We ran LAK on r2SCAN geometries on an O atom (neighbours Ga at 1.82 Å (which has 3 O), In at 2.13 Å (5 O), In at 2.19 Å (6 O); 2.79 Å from the defect) at an O vacancy (charge +1; the missing O was bonded to 1 In and 2 Ga; nearest metals Ga at 1.8 Å, Ga at 2.0 Å, In at 2.5 Å, In at 3.2 Å and Ga at 3.7 Å) in melt-quenched amorphous InGaZnO4 (quench rate 3 K/ps) (remark: a learned potential made the glass; this form is never the stable one in HSE06) and found that its net s spin on the atom (in its PAW sphere) is 0.003 electrons and its net p spin on the atom (in its PAW sphere) is 0.087 electrons.